{"compound": "In3GaAs4", "space_group": "Pmm2", "system": "+2% biaxial strain in the (001) plane", "method": "PBEsol", "distance from Ga to its farthest first-shell neighbor [Å]": 2.529, "out-of-plane strain normal to (001) [%]": -2.304}
{"compound": "InGa3O6", "space_group": "Cm", "system": "-0.8% biaxial strain in the (100) plane", "method": "PBEsol", "distance from Ga to its farthest first-shell neighbor [Å]": 2.129, "out-of-plane strain normal to (100) [%]": 0.179}